First-principles data

formula	case	functional	remark	result
reaction Rh(EtCp)(chd)* → Rh(cyclo[CH2CHCHCHCHCH])(EtCp)* + H* on Rh(100)	chd: 1,3-cyclohexadiene	r2SCAN+rVV10//rev-vdW-DF2	this method puts whole depositions too far uphill; an adsorbate's ring lies on the surface, and has nearly left its metal	ΔE_r (each adsorbed species calculated separately) -3.91 eV
gaseous Sn(nBu)Cl2	name: butyldichlorotin	CCSD(T)//ωB97X-D3(BJ)	not checked against measurements	vertical ionization potential 8.37 eV; IE_ad 7.29 eV; VEA 2.43 eV; electron affinity E(optimized neutral) − E(optimized anion) 3.15 eV; anion VDE 3.55 eV
amorphous In-Ga-Zn oxide (In:Ga:Zn = 3:2:1)	O atom (bonded to 1 In, 1 Ga and 1 Zn at 1.83 to 2.15 Å) (the higher in coupling of 2 such), defect-free, quenched sample 7	r²SCAN	such values missed their lab check; a learned potential made the glass	¹⁷O C_Q 5.89 MHz; electric-field-gradient (EFG) asymmetry η 0.40
Si(100)(2×1) with 0.5 ML NH₂ and 0.5 ML H paired on each dimer, with NH₂ confined to one side of the row	surface N atom (bonded to H and Si, and to C of the adsorbate; level with the adsorbate-free surface's top heavy atom) beside reacted CF2 (turned into CHF2 (with H from the slab, on N)), coverage 0.85 × 10¹⁴ cm⁻²	r2SCAN ΔSCF on r2SCAN+rVV10 geometries	other products may be lower	BE(N 1s) relative to E_vac of the surface prior to adsorption (single-line experimental calibration) 403.21 eV
perovskite BaZrO₃ with 1 Mg_Zr and 2 Nb_Zr substitutions in 8 formula units	most stable ordering identified (P4/m), optimized at zero stress	r2SCAN+rVV10	not checked against measurements; its symmetry isn't settled	mean barium–ligand distance 2.934 Å; minimum bond length around Ba 2.856 Å; Ba effective coordination number 11.9; maximum deviation of barium from its ideal crystallographic position 0.09 Å; mean magnesium–ligand distance 2.140 Å; minimum bond length around Mg 2.064 Å
Ge-alloyed BaZrO₃ perovskite with 1 Ge on the Zr sublattice per 8 formula units	stress-free, space group Pm-3m, pseudocubic axes a ≤ b ≤ c	PBEsol on r2SCAN+rVV10 geometries	this method missed its lab check; its symmetry isn't settled	optical dielectric constant along the a axis 4.94; relative permittivity at optical frequencies for E ∥ b 4.94; electronic (ion-clamped) permittivity along c 4.94
a-Ga₂O₃	reaction Ga-O + HF → Ga-F + H-O of one molecule with one Ga-O bond, minimum encountered when sampling such bonds	r2SCAN+rVV10	this method missed its lab check on reaction energies; a learned potential made the glass; the search is unsure in glasses with a metal; the attacked bond doesn't fully break	reaction energy relative to the gas-phase molecule and the pristine glass (negative = exothermic) -1.88 eV
a-In–Ga–Zn–O with cation ratio In:Ga:Zn = 10:1:1	O atom (bonded to 2 In and 1 Ga; 3.43 Å from the defect) at interstitial H (charge -1; as a hydroxyl; nearest metals In at 2.5 Å, In at 2.6 Å, In at 2.7 Å, In at 2.7 Å and In at 3.0 Å)	LAK on r2SCAN geometries	such values missed their lab check; a learned potential made the glass; it may ionize in a larger cell; metals trap two of the electrons, and in HSE06 such forms are almost never as stable as charge +1; includes a lasting rearrangement of the glass	¹⁷O C_Q -4.83 MHz